When the (101) surface of Mn3B2 (space group P4/mbm) (3.8 Å film) is calculated with PBEsol (remark: doubtful), the E_surf is 3.57 J m⁻².

We ran PET-OMat-S (machine-learned potential) on the (010) surface of AgSn2Se3 (space group Immm) (5.7 Å film) and found that its E_surf is 0.11 J m⁻².

When a (112̄0)-oriented La₂Zr₃Zn₂ surface (space group R3m) (d_slab = 5.1 Å) is calculated with MACE-MPA-0 (machine-learned potential), the E_surf is 0.90 J m⁻².

We ran r²SCAN+D3(BJ)-ATM on the (11-20) surface of ZrCuGa (space group P-6m2) (4.1 Å film) (remark: doubtful: it includes the strain energy of another functional's geometry) and found that its E_surf is 2.08 J m⁻².

We ran r2SCAN on a (112̄0)-oriented HfMoN₂ surface (space group P6̄m2) (d_slab = 4.4 Å) and found that its E_surf is 2.51 J m⁻².

When a (010)-oriented LaNi₂Zn₅ surface (space group Immm) (d_slab = 10.8 Å) is calculated with r2SCAN, the E_surf is 1.25 J m⁻².

When a (010)-oriented Ba₄Sr₃Ca₂ surface (space group C2/m) (d_slab = 13.3 Å) is calculated with HSE06 (remark: doubtful: it includes the strain energy of another functional's geometry), the E_surf is 0.34 J m⁻².

We ran HSE06 on a (110)-oriented lithium peroxide surface (space group Pnma) (d_slab = 7.9 Å) and found that its E_surf is 0.79 J m⁻².

When a (010)-oriented K₂BeO₂ surface (space group P2₁/c) (d_slab = 8.6 Å) is calculated with PBEsol, the E_surf is 0.41 J m⁻².

When a (010)-oriented Ba₂CaAg₂S₄ surface (space group C2/m) (d_slab = 4.0 Å) is calculated with HSE12 (remark: doubtful: it includes the strain energy of another functional's geometry), the E_surf is 0.44 J m⁻².

When a (110)-oriented NaCl-type neodymium nitride surface (d_slab = 3.5 Å) is calculated with PET-OMat-S (machine-learned potential), the E_surf is 1.04 J m⁻².

We ran HSE06 on a (100)-oriented KCd₂F₅ surface (space group Immm) (d_slab = 5.2 Å) and found that its E_surf is 0.52 J m⁻².

We ran SevenNet-0 (machine-learned potential) on a (010)-oriented Ga₃Al₂NP₄ surface (space group Cm) (d_slab = 7.5 Å) and found that its E_surf is 0.64 J m⁻².

We ran r2SCAN on a (100)-oriented Pd₆ZnSi surface (space group I4/mmm) (d_slab = 4.0 Å) and found that its E_surf is 1.37 J m⁻².

When a (101̄0)-oriented Y₃RhIn₂Al₃ surface (space group P6̄2m) (d_slab = 6.2 Å) is calculated with HSE12 (remark: doubtful: it includes the strain energy of another functional's geometry), the E_surf is 1.29 J m⁻².

When a (100)-oriented Ti₄MoN₄ surface (space group I4/m) (d_slab = 13.2 Å) is calculated with PET-MAD-S 1.6 (machine-learned potential), the E_surf is 2.50 J m⁻².

When a (112̄0)-oriented CoOsF₆ surface (space group R3̄) (d_slab = 13.0 Å) is calculated with r2SCAN (remark: doubtful: the reference from which the result counts may be unsound), the E_surf is 0.77 J m⁻².

We ran MACE-MPA-0 (machine-learned potential) on the (110) surface of MnRuCoSi (space group F-43m) (8.1 Å film) and found that its E_surf is 2.01 J m⁻².

We ran AM05 on a (101̄0)-oriented Nb₂Ru surface (space group P3̄m1) (d_slab = 7.8 Å) (remark: doubtful: it includes the strain energy of another functional's geometry) and found that its E_surf is 2.97 J m⁻².

We ran HISS on the (010) surface of Ta5Mo3 (space group C2/m) (8.0 Å film) (remark: doubtful: it includes the strain energy of another functional's geometry) and found that its E_surf is 3.46 J m⁻².

When the (110) surface of PdAuIn2 (space group Fm-3m) (11.7 Å film) is calculated with r²SCAN+rVV10, the E_surf is 0.80 J m⁻².

We ran HSE12s on a (010)-oriented NiPS surface (space group Pca2₁) (d_slab = 11.0 Å) (remark: doubtful: it includes the strain energy of another functional's geometry) and found that its E_surf is -0.01 J m⁻².

We ran HSE06 on the (11-20) surface of RbScTe2 (space group P63/mmc) (10.6 Å film) and found that its E_surf is 0.36 J m⁻².

When the (010) surface of Ta3Nb2C5 (space group Immm) (8.9 Å film) is calculated with optPBE-vdW (remark: doubtful: it includes the strain energy of another functional's geometry), the E_surf is 1.69 J m⁻².

We ran r2SCAN on the (001) surface of Hf6Fe5Ni (space group Immm) (19.8 Å film) and found that its E_surf is 2.45 J m⁻².

We ran r2SCAN on a (100)-oriented LaCu₂InGe surface (space group P4/nmm) (d_slab = 8.5 Å) and found that its E_surf is 1.25 J m⁻².

When a (100)-oriented Pd₄Au₃Sn surface (space group I4/mmm) (d_slab = 8.4 Å) is calculated with HSE12s (remark: doubtful: it includes the strain energy of another functional's geometry), the E_surf is 1.12 J m⁻².

We ran PBEsol on the (001) surface of A15 Fe (space group Pm-3n) (9.4 Å film) and found that its E_surf is 2.85 J m⁻². Experimentally, Fe (δ, Im-3m) has a mean surface energy of 2.22 J/m² (high temperature, printed temperature unit doubtful).

We ran HSE06 on a (010)-oriented V₂CuGa surface (space group P2₁/m) (d_slab = 9.4 Å) (remark: doubtful: it includes the strain energy of another functional's geometry) and found that its E_surf is 2.07 J m⁻².

We ran PBEsol on a (101̄0)-oriented ZrRh₃Zn₂ surface (space group P3̄m1) (d_slab = 3.8 Å) and found that its E_surf is 2.17 J m⁻².

We ran HSE12s on a (101̄0)-oriented Ti₃In₃Al₂ surface (space group P6̄2m) (d_slab = 19.2 Å) (remark: doubtful: it includes the strain energy of another functional's geometry) and found that its E_surf is 1.38 J m⁻².

We ran PBEsol on the (010) surface of Ba2CaTaO6 (space group C2/m) (5.9 Å film) and found that its E_surf is 0.96 J m⁻².